Crystal, Space group, Functional, Result
Pd3AuTe6, R3, r2SCAN+rVV10, Pd 4d orbital occupancy per atom 9.2; centroid of the occupied Pd 4d PDOS (EF = 0) -3.68 eV; Au 5d orbital occupancy per atom 9.6; centroid of the occupied Au 5d PDOS (EF = 0) -4.97 eV; Te 5s orbital occupancy per atom 1.9; centroid of the occupied Te 5s PDOS (EF = 0) -11.68 eV
Rb3CrF6, Fm-3m, r2SCAN+U, Rb 4p orbital occupancy per atom 6.0; occupied Rb 4p band center relative to the valence band maximum -9.53 eV; Cr 3d orbital occupancy per atom 3.9; occupied Cr 3d band center relative to the valence band maximum -1.97 eV; F 2p orbital occupancy per atom 5.7; occupied F 2p band center relative to the valence band maximum -3.44 eV
IrPt4Zn5, P4/mmm, DFT (r2SCAN), Ir 5d orbital occupancy per atom 8.4; centroid of the occupied Ir 5d PDOS (EF = 0) -2.34 eV; Pt 5d orbital occupancy per atom 9.3; centroid of the occupied Pt 5d PDOS (EF = 0) -3.33 eV; Zn 3d orbital occupancy per atom 10; centroid of the occupied Zn 3d PDOS (EF = 0) -7.28 eV
KVO2F2, P21/m, DFT (r2SCAN), K 3p orbital occupancy per atom 6.0; occupied K 3p band center relative to the valence band maximum -10.52 eV; V 3d orbital occupancy per atom 2.8; occupied V 3d band center relative to the valence band maximum -3.42 eV; O 2p orbital occupancy per atom 4.7; occupied O 2p band center relative to the valence band maximum -2.01 eV
La8InGa2, C2/m, DFT (r2SCAN), In 5p orbital occupancy per atom 2.1; centroid of the occupied In 5p PDOS (EF = 0) -1.30 eV; Ga 4s orbital occupancy per atom 1.2; centroid of the occupied Ga 4s PDOS (EF = 0) -5.79 eV; Ga 4p orbital occupancy per atom 2.1; centroid of the occupied Ga 4p PDOS (EF = 0) -1.29 eV
SrPd2Zn5, Immm, DFT (r2SCAN), Pd 4d orbital occupancy per atom 9.6; centroid of the occupied Pd 4d PDOS (EF = 0) -3.33 eV; Zn 3d orbital occupancy per atom 10; centroid of the occupied Zn 3d PDOS (EF = 0) -7.36 eV
Ba2Au6ZnBi, C2/m, DFT (r2SCAN), Ba 5p orbital occupancy per atom 6.0; centroid of the occupied Ba 5p PDOS (EF = 0) -13.99 eV; Au 5d orbital occupancy per atom 9.8; centroid of the occupied Au 5d PDOS (EF = 0) -4.49 eV; Zn 3d orbital occupancy per atom 10; centroid of the occupied Zn 3d PDOS (EF = 0) -7.58 eV
Na3Mn2USe6, C2/m, DFT (r2SCAN), Mn 3d orbital occupancy per atom 5.3; occupied Mn 3d band center relative to the valence band maximum -3.16 eV; U 6d orbital occupancy per atom 2.6; U 5f orbital occupancy per atom 2.8; occupied U 5f band center relative to the valence band maximum -1.34 eV; Se 4p orbital occupancy per atom 4.8